r2SCAN gives AgPdC2O6 (P-1, No. 2) a Bader partial charge averaged over Ag sites of 0.83 e, a Bader partial charge averaged over Pd sites of 1.37 e, a Bader partial charge averaged over C sites of 2.36 e and a Bader partial charge averaged over O sites of -1.15 e. r2SCAN predicts that Tl3Pr5 (I4/mcm, No. 140) (remark: elastically unstable) has a density of 8.57 g cm⁻³. r2SCAN predicts that Zn6SrBa2 (P6/mmm, No. 191) has a 5d-projected local density of states at the Fermi level per eV per barium atom of 1.12, a 4d-projected local density of states at the Fermi level per eV per strontium atom of 0.75 and a 3d-projected local density of states at the Fermi level per eV per zinc atom of 0.005. r²SCAN+rVV10 gives C12H8Cl2N2 (P21/c, No. 14) a C–H nearest-neighbor distance of 1.08 Å, a N–N nearest-neighbor distance of 1.26 Å, a C–C nearest-neighbor distance of 1.38 Å and a C–Cl nearest-neighbor distance of 1.73 Å.